Calculated properties

2H-PbI2, two-dimensional (2D) nanosheet, 1 layer
functional: PBE+D3(BJ)
formation energy from the elements: -0.9 eV/atom

Mg3Cd3Te5S (P31m, #157)
functional: PET-MAD-S 1.6+D3(BJ) (machine-learned potential)
formation energy from the elements: -0.9 eV/atom